First-principles data

* thortveitite-type Sc₂Ge₂O₇, Ni substituting for Ge (Ni(Ge)), site fraction 1/8: HSE06 unit-cell edge length a 6.448 Å, b lattice parameter 8.816 Å, c-axis lattice parameter 4.970 Å, mean distance between the dopant and its 4 nearest neighbours 1.837 Å, relative variation of the volume per atom 0.611 %
* Sc₂ZnAl₃ (P6₃/mmc), (101̄0) slab, 4.6 Å thick layer: HISS (remark: doubtful: it includes the strain energy of another functional's geometry) surface energy σ 1.41 J/m²
* TiV₄Pt₅ (P4/mmm), (110) slab, 3.8 Å thick layer: r²SCAN DOS within ~0.2 eV of EF 1.192 states/eV per atom
* Ta₃TiC₃Si (Cm): PET-OMat-S (machine-learned potential) heat of formation -0.45 eV/atom
* 4H-NbSe2 (P-6m2): HSE06+D3(BJ) DOS within ~0.4 eV of EF 0.609 states/eV per atom
* Sr2Ta5O9 (P4/mmm), neutral Ta vacancy (6-fold site), 32-atom cell: LDA DOS within ~0.4 eV of EF 0.155 states/eV per atom
* BaTi₄S₈ (R3̄m), Se substituting for S (Se(S)) (site 1 of 2), dopant: Se, 12.5%: HSE12s DOS within ~0.4 eV of EF 0.404 states/eV per atom
* HfRu₂Ge (Fm3̄m), Al substituting for Ge (Al(Ge)), site fraction 1/8: r²SCAN unit-cell edge length a 6.218 Å, mean distance between the dopant and its 8 nearest neighbours 2.695 Å, relative variation of the volume per atom 0.152 %